Computed values

Formula; Symmetry; Case; Theory; Remark; Result
CuAg2Co; R3m; -1% uniaxial strain along [0001]; PBE; -; "mean density of states in a window of roughly ±0.2 eV centred on EF 0.718 states/eV per atom; Fermi-surface average of vF 4.123 10⁵ m/s; spin polarization ratio near the Fermi energy -58.61 %; largest on-site spin moment 1.753 μ_B; energy difference ΔE with respect to the unstrained lattice 0.733 meV per atom; σ_uniaxial (tensile > 0) -1.524 GPa"
stannous telluride (SnTe); R-3m; on the lattice of GeTe; PBE; doubtful; mean density of states in a window of roughly ±0.2 eV centred on EF 0.106 states/eV per atom
VHgPb3P4; P-43m; at 4 GPa; SCAN; doubtful; mean density of states in a window of roughly ±0.2 eV centred on EF 0.442 states/eV per atom
NiPdCoSi6; Imm2; -; PBEsol+SOC; -; mean density of states in a window of roughly ±0.2 eV centred on EF 0.168 states/eV per atom
AlNi2; P-3m1; -; r²SCAN+rVV10; -; mean density of states in a window of roughly ±0.2 eV centred on EF 0.558 states/eV per atom
PbInS; R-3m; at 2 GPa; r²SCAN; -; mean density of states in a window of roughly ±0.2 eV centred on EF 0.516 states/eV per atom
YGa3; Pm-3m; -; r²SCAN; -; mean density of states in a window of roughly ±0.2 eV centred on EF 0.384 states/eV per atom
PbBeAs2; R3m; -3.6% uniaxial strain along [11-20], other dimensions held; PW91; -; mean density of states in a window of roughly ±0.2 eV centred on EF 0.137 states/eV per atom